{"compound": "attack of aqueous OH⁻ on the SiGe cluster model SiH2(OH)-Si(SiH3)2GeH3 with cleavage of the Si–Si bond", "system": "associative pathway, 3 additional explicit waters, etchant concentration 1 mol/L", "method": "ωB97M-V/C-PCM//B3LYP-D4", "remark": "this method missed its lab check", "Gibbs free energy of the reactant complex relative to the separated reactants at 25 °C [kJ mol⁻¹]": -13.1, "Gibbs free energy of the first transition state (Si-O bond formation) relative to the separated reactants at 25 °C [kJ mol⁻¹]": 36.1, "relative Gibbs energy of intermediate 1 (adduct, 25 °C, separated reactants = 0) [kJ mol⁻¹]": -3.9, "Gibbs free energy of TS2 (Si–Si bond cleavage) relative to the separated reactants at 25 °C [kJ mol⁻¹]": -4.0, "G_rel of intermediate 2 after bond scission and attachment of a new group to the center (25 °C, reference: separated reactants) [kJ mol⁻¹]": -55.8, "ΔG(TS3, H transfer) vs. separated reactants at 25 °C [kJ mol⁻¹]": -24.5}
{"compound": "adsorbed H atom on SiCl-precovered Rh(111), SiCl precoverage 7.0 × 10¹⁴ cm⁻²", "system": "1.01 nm² surface supercell", "method": "optB88-vdW//rev-vdW-DF2", "remark": "the same calculation in rev-vdW-DF2 missed its lab check on clean surfaces", "formation energy referenced to gas-phase H2 [eV]": -0.36, "change in E_ads with respect to the pristine surface (positive = less strongly bound) [eV]": 0.10}
{"compound": "gaseous W(CO)4(PF3)", "system": "name: tetracarbonyl(trifluorophosphine)tungsten", "method": "ωB97X-D3(BJ)", "zero-point energy E_ZP [eV]": 1.198}
{"compound": "SiF4 adsorbed on amorphous Si3N4 with 4.3 NH2 and 4.3 NH per nm²", "system": "coverage 0.86 per nm², intact", "method": "r2SCAN+rVV10", "remark": "one small patch, and a learned potential made the glass; the surface is metastable, as it has a lower form; at best metastable, as a reacted form is lower in r2SCAN+rVV10", "adsorbate charge state from Bader charge analysis (net charge, electron gain negative) [e]": -0.12, "vacuum energy level shift on adsorption [eV]": 0.97}